Q: What does HSE give for the V_{Al}–Ga_{Al} complex in theta-aluminium oxide (charge -2, spin 1/2, on the Al site with 4 O at a mean 1.77 Å and the Al site with 4 O at a mean 1.77 Å, about C1 symmetry, nucleus: Al with 6 O at 1.84 to 1.97 Å, part of the defect, 3.54 Å from the atom with the most spin) (remark: the isotropic part lacks core polarization)?
A: The ²⁷Al Fermi contact coupling A_iso is -0.33 MHz and the ²⁷Al anisotropic hyperfine constant b (A∥ = a + 2b) is 0.44 MHz.

Q: What does HSE give for the Li_{Al}–Be_{Al} complex in wurtzite aluminium nitride (charge -1, spin 1, about C1 symmetry, nucleus: Al with 4 N at 1.85 to 1.92 Å, 3.09 Å from the atom with the most spin) (remark: the isotropic part lacks core polarization)?
A: The ²⁷Al Fermi contact coupling A_iso is -13.2 MHz and the ²⁷Al anisotropic hyperfine constant b (A∥ = a + 2b) is 0.51 MHz.